Computed values

Nb2PtSi2 (P4/mbm), neutral Si-on-Pt antisite, 30-atom supercell, elemental reference states by rev-vdW-DF2 (remark: doubtful: it includes the strain energy of another functional's geometry) -> ΔE_f 2.24 eV